DFT results

B2GP-PLYP-D3(BJ)//ωB97X-D3(BJ) gives the gas-phase dissociative electron attachment e⁻ + AlF2 → AlF + F⁻ (remark: not checked against measurements) a thermodynamic threshold (T = 0 K) of 1.20 eV.
B2GP-PLYP-D3(BJ)//ωB97X-D3(BJ) gives the gas-phase dissociative electron attachment e⁻ + AsFCl → AsF + Cl⁻ (remark: not checked against measurements) a thermodynamic threshold (T = 0 K) of -0.27 eV.
PBE0-D3(BJ)//ωB97X-D3(BJ) gives the gas-phase dissociative electron attachment e⁻ + MeCpH → C5H5 (SMILES [C]1=CC=CC1) + CH3⁻ (parent molecule: 1-methylcyclopentadiene) (remark: not checked against measurements) a thermodynamic threshold (T = 0 K) of 4.61 eV.
ωB97M-V//ωB97X-D3(BJ) predicts that e + SiCl3(O2CH) → Cl + SiCl2(O2CH)+ + 2e (dissociative ionization, gas phase) (remark: not checked against measurements) has a thermodynamic threshold (T = 0 K) of 11.39 eV.
PBE0-D3(BJ)//ωB97X-D3(BJ) predicts that the gas-phase dissociative electron attachment e⁻ + InMe2(SH) → InMe2 + SH⁻ (remark: not checked against measurements) has a thermodynamic threshold (T = 0 K) of 1.17 eV.
ωB97M-V//ωB97X-D3(BJ) predicts that the gas-phase dissociative ionization e⁻ + MeSO3H → CH3SO2⁺ + OH + 2 e⁻ (parent molecule: methanesulfonic acid) (remark: not checked against measurements) has a thermodynamic threshold (T = 0 K) of 12.50 eV.
r2SCAN-D4//ωB97X-D3(BJ) predicts that the formation of the O⁺/CrF4⁻ ion pair in electron collisions with free CrOF4 molecules (remark: not checked against measurements) has a thermodynamic threshold (T = 0 K) of 13.61 eV.
B2GP-PLYP-D3(BJ)//ωB97X-D3(BJ) gives the gas-phase dissociative ionization e⁻ + BF3(PMe3) → BF2(PMe3) + F⁺ + 2 e⁻ (remark: not checked against measurements) a thermodynamic threshold (T = 0 K) of 24.28 eV.
B2GP-PLYP-D3(BJ)//ωB97X-D3(BJ) predicts that the gas-phase ion-pair formation e⁻ + Ti(C5Me5)(OMe) → Ti(OMe)⁺ + C5Me5⁻ + e⁻ (remark: not checked against measurements) has a thermodynamic threshold (T = 0 K) of 9.24 eV.
B2GP-PLYP-D3(BJ)//ωB97X-D3(BJ) gives the gas-phase dissociative electron attachment e⁻ + S(OH)(OEt) → S(OH)⁻ + OEt (remark: not checked against measurements; a structure keeps a stray imaginary mode) a thermodynamic threshold (T = 0 K) of 1.17 eV.
CCSD(T)//ωB97X-D3(BJ) gives the polar dissociation of an isolated GaH2(NH3) molecule to GaH2⁻ and NH3⁺ by electron impact (remark: not checked against measurements) a thermodynamic threshold (T = 0 K) of 9.65 eV.
B2GP-PLYP-D3(BJ)//ωB97X-D3(BJ) predicts that e + SiHBr2 → H + SiBr2+ + 2e (dissociative ionization, gas phase) (remark: not checked against measurements) has a thermodynamic threshold (T = 0 K) of 11.15 eV.